Calculated properties

Task: estimate the DFT (PBE) result for the (110) facet of zincblende ZnS (11.4-Å-thick slab) (remark: doubtful: it includes the strain energy of another functional's geometry).
Answer: surface energy σ 0.41 J m⁻²

Q: What does RPBE give for the (11-20) facet of WC-type NbN (8.9-Å-thick slab) (remark: doubtful: it includes the strain energy of another functional's geometry)?
A: The surface energy σ is 2.64 J m⁻².

Task: estimate the PET-MAD-S 1.6+D3(BJ) (machine-learned potential) result for the (11-20) facet of rhombohedral Cd1 N2 Si1 in R3m, #160 (6.3-Å-thick slab).
Answer: surface energy σ 0.75 J m⁻²

Q: What does PET-OMat-S (machine-learned potential) give for the (100) facet of B31 MnP (7.8-Å-thick slab)?
A: The surface energy σ is 2.29 J m⁻².

Experimentally, Al2O3 (phase not stated) has a mean surface energy of 0.905 J/m² (face).
Task: estimate the DFT (PBE) result for the (001) facet of theta-Al2O3 in C2/m, #12 (5.5-Å-thick slab) (remark: doubtful: it includes the strain energy of another functional's geometry).
Answer: surface energy σ 1.00 J m⁻²

Q: What does PET-OMat-S (machine-learned potential) give for the (010) surface of In2GaP3 in Imm2 (6.1 Å film)?
A: The surface energy σ is 0.67 J m⁻².

Q: What does DFT (PBE) give for the (11-20) surface of anti-CdI2-type Ti2O in P-3m1 (8.9 Å film)?
A: The surface energy σ is 2.13 J m⁻².

Task: estimate the DFT-LDA result for the (110) facet of rocksalt LaTe (13.6-Å-thick slab) (remark: doubtful: it includes the strain energy of another functional's geometry).
Answer: surface energy σ 0.83 J m⁻²